{"formula": "CuSnSbTe", "sg": "R3m", "xc": "PBEsol", "compression modulus [GPa]": 51}
{"formula": "SrZn2P2", "sg": "P-3m1", "xc": "PET-OMAD-S (machine-learned potential)", "compression modulus [GPa]": 68}
{"formula": "Rb₃SeO₄H", "sg": "No. 215", "xc": "MACE-MPA-0 (machine-learned potential)", "compression modulus [GPa]": 30}
{"formula": "LaPt₂Al", "sg": "No. 166", "xc": "PET-OMat-S (machine-learned potential)", "compression modulus [GPa]": 100}
{"formula": "LuNi₄Ga", "sg": "No. 216", "xc": "HSE12s", "compression modulus [GPa]": 152}
{"formula": "LaSc3Se4O4", "sg": "C2", "xc": "PBEsol", "compression modulus [GPa]": 102}
{"formula": "W₂Nb₂CN₃", "sg": "No. 38", "xc": "MACE-MPA-0 (machine-learned potential)", "compression modulus [GPa]": 297}
{"formula": "Sn₂Si₇C", "sg": "No. 160", "xc": "MACE-MPA-0 (machine-learned potential)", "compression modulus [GPa]": 71}
{"formula": "Zr₂SiPTe₂", "sg": "No. 115", "xc": "rVV10", "compression modulus [GPa]": 49}
{"formula": "MgNb₂O₆", "sg": "No. 14", "xc": "PBEsol", "compression modulus [GPa]": 113}
{"formula": "Sc₃Pt₂", "sg": "No. 164", "xc": "HSE06", "compression modulus [GPa]": 117}
{"formula": "GaAl₂B₂Sb₅", "sg": "No. 160", "xc": "PBEsol", "compression modulus [GPa]": 64}